| Crystal | Symmetry | Case | Functional | Result | experimental value |
|---|---|---|---|---|---|
| tetragonal La2TiGaO6 | P4/mmm | pressurized to 10 GPa | HSE | computed band gap 0.00 eV | - |
| cubic Mn3GaN | Pm-3m | under biaxial strain of +1% in the (001) plane | LDA | density of states within about 0.2 eV of the Fermi level 0.734 states/eV per atom; spin polarisation near the Fermi level -26.97 %; largest spin moment on one atom 1.009 μB | unstrained Mn3GaN (cubic, Pm-3m): ordered moment = 2.34 μB (for Mn, 4.2 K) |
| trigonal ordered In0.5Ga0.5P | P3m1 | - | PBEsol+D3(BJ) | volume 22.3 Å³ per atom | - |
| Ag4V3CoO8 | C2/m | - | PBE+U | magnetic moment 0.50 μB per atom | - |